First-principles data

Pd2AgAu3 in P4/mmm, no. 123 was studied in r2SCAN, where its L* (CIELAB colour) equals 81, its a* (CIELAB colour) equals 2, its color parameter b* equals 5 and its CIELAB chroma C* equals 5.

Sr2Ag4InGa3 in P-4m2, no. 115 was studied in r2SCAN, where its bandwidth of hyperbolic dispersion equals 0.00 eV and its absorptive part ε2 of the interband dielectric function averaged from 800 to 2500 nm equals 37.